When YMnBi2 [I4/mmm] (+1.5% biaxial strain in the (100) plane) is calculated with GGA-PBE, the unit cell dimension c is 21.51 Å, the theoretical density is 8.792 g/cc, the ⟨d$_{NN}$⟩ is 3.047 Å, the distance from manganese to the closest atom in its first coordination shell is 2.891 Å, the longest Mn bond length in the first coordination shell is 3.571 Å and the (100) out-of-plane strain is -1.322 %.